| formula | symmetry | method | result |
|---|---|---|---|
| Rb8I3Br4 | C2/m, monoclinic | r2SCAN+rVV10 | mean Bader charge (Rb) 0.80 e; mean Bader charge (I) -0.83 e; mean Bader charge (Br) -0.86 e |
| K3HfS3 | C2/m, monoclinic | DFT-HSE06 | calculated least direct gap 1.00 eV; calculated band gap with spin-orbit coupling 0.78 eV; calculated least direct gap with spin-orbit coupling 1.00 eV |
| C2H6N6 | P21/c | r2SCAN+rVV10 | energy above hull 285 meV/atom; cohesive energy 4.11 eV/atom; density 1.66 g/cm³ |
| Rb2USe3S | Immm | r2SCAN+rVV10 | elastic constant (C44) 4.0 GPa; elastic constant (C55) 2.7 GPa; elastic constant (C66) 14.2 GPa |
| potassium graphite | Fddd, orthorhombic | DFT-r2SCAN | bulk modulus 111 GPa |
| AgAs2O6 | C2/c | DFT-r2SCAN | hole mass (along a) 1.8 m_e; hole mass (along b) 3.1 m_e; hole mass (normal to the ab plane) 9.9 m_e |
| Li2SrSnBr6 | C2/c | r2SCAN+rVV10 | energy of formation -1.6 eV/atom |
| In2Hf3S6 | C2/m | DFT-r2SCAN | volume 25 Å³/atom |
| BaRh(PO4)2 | C2/m, monoclinic | DFT-r2SCAN | bulk over shear modulus 1.79; longitudinal sound speed 5.39 km/s; transverse sound speed 3.05 km/s; mean sound speed 3.39 km/s; Debye temperature 424 K; minimum lattice thermal conductivity 1.1 W/(m K) |
| Bi2CoSnO6 | P21/c, monoclinic | r2SCAN+U | distance to the next valence band of its spin 0.00 eV |
| Ca3Zn4Al7 | C2/m, monoclinic | DFT-r2SCAN | elastic constant (C46) -2.0 GPa |
| La6NiAl2 | P-62m, hexagonal | DFT-r2SCAN | shear modulus 18.4 GPa; Young's modulus 47.6 GPa; Poisson ratio 0.29; density 5.94 g/cm³; hydrostatic bulk modulus 38.4 GPa; universal anisotropy index 0.21 |
| Ta4Nb3Sn | P4/mmm | DFT-r2SCAN | elastic constant (C11) 266 GPa; elastic constant (C12) 126 GPa; elastic constant (C13) 146 GPa; elastic constant (C33) 257 GPa; elastic constant (C44) 63.5 GPa; elastic constant (C66) 48.1 GPa |
| Zn8Ga2Al | C2/m, monoclinic | DFT-r2SCAN | quadrupole coupling size (Al) 7.32 MHz; highest NQR line (Al) 2.09 MHz |
| BaPdGa4 | Pmma, orthorhombic | DFT-r2SCAN | resistivity times mean free path along worst axis 22.7 ×10⁻¹⁶ Ω m² |
| V3BO6 | Pnma | DFT-HSE06 | sizes of the largest moments within atomic spheres (V) 1.50 μB |
| AgI4 | P1, triclinic | DFT-HSE06 | calculated least direct gap 1.97 eV; calculated band gap with spin-orbit coupling 1.49 eV; calculated least direct gap with spin-orbit coupling 1.76 eV |
| FePd3 | I4/mmm, tetragonal | DFT-r2SCAN | elastic constant (C11) 221 GPa; elastic constant (C12) 170 GPa; elastic constant (C13) 159 GPa; elastic constant (C33) 244 GPa; elastic constant (C44) 91.9 GPa; elastic constant (C66) 102 GPa |
| barium fluorosilicate | R-3m, rhombohedral | DFT-r2SCAN | field gradient Vzz (Ba) 1.02 ×10²¹ V/m²; field gradient's asymmetry (Ba) 0.00; quadrupole coupling size (Ba) 5.85 MHz; highest NQR line (Ba) 2.92 MHz; field gradient Vzz (Si) -0.24 ×10²¹ V/m²; field gradient's asymmetry (Si) 0.00 |
| Ca2YGa4 | Immm, orthorhombic | DFT-r2SCAN | field gradient Vzz (Ca) 0.51 ×10²¹ V/m²; field gradient's asymmetry (Ca) 0.96; quadrupole coupling size (Ca) 0.499 MHz; highest NQR line (Ca) 0.096 MHz; field gradient Vzz (Y) 1.46 ×10²¹ V/m²; field gradient's asymmetry (Y) 0.98 |
| Sc6GaTe5 | C2/m, monoclinic | r2SCAN+rVV10 | states at the Fermi level 0.55 per eV per atom |
| Ca6Sn2P | P-62m, hexagonal | DFT-r2SCAN | states at the Fermi level 0.37 per eV per atom |
| FeGa2GeO6 | C2/c, monoclinic | r2SCAN+U shifted to the HSE06 gap | refractive index at 589 nm (at 4° from a) 1.96; refractive index at 589 nm (along b) 1.98; refractive index at 589 nm (nearly perpendicular to the ab plane) 2.01 |
| BaCa2Cu | Cmcm, orthorhombic | DFT-r2SCAN | absorption of a small sphere in water (400 to 700 nm) 53 μm²/μm³; absorption of a small sphere in water (700 to 1350 nm) 6.7 μm²/μm³ |
| BaRuIn3 | Pm-3m, cubic | DFT-r2SCAN | site moments (Ba) 0.07 μB; site moments (Ru) 0.26 μB |
| platinum triiodide | C2/c, monoclinic | r2SCAN+rVV10 | volume 33 Å³/atom |
| TlCeS2Cl | P21/m, monoclinic | r2SCAN+rVV10 shifted to the HSE06 gap | calculated onset above band gap 0.37 eV; onset of direct absorption at 10 per μm 2.43 eV; direct absorption at 589 nm 1.6 per μm; efficiency of an ideal solar cell 0.5 μm thick by direct absorption 17.0 % |
| Nb2RuIr | P4/mmm | DFT-r2SCAN | nearest neighbours (Nb–Ir) 2.77 Å; nearest neighbours (Nb–Ru) 2.77 Å |
| HfTa(AsO4)3 | R3c, rhombohedral | DFT-r2SCAN | mean electron mass 1.90 m_e |
| cesium lithium chromate | P21/c, monoclinic | r2SCAN shifted to the HSE06 gap | onset of direct absorption at 1 per μm 4.58 eV; calculated onset above band gap 0.07 eV; onset of direct absorption at 10 per μm 4.64 eV; direct absorption at 589 nm 0.00 per μm; efficiency of an ideal solar cell 0.5 μm thick by direct absorption 0.0 % |
| LaTiF6 | Immm, orthorhombic | r2SCAN+U | mean Bader charge (La) 2.41 e; mean Bader charge (Ti) 2.24 e; mean Bader charge (F) -0.78 e |
| CaAu2Zn3 | P6/mmm, hexagonal | DFT-r2SCAN | quadrupole coupling size (Zn) 18.7 MHz; highest NQR line (Zn) 5.33 MHz |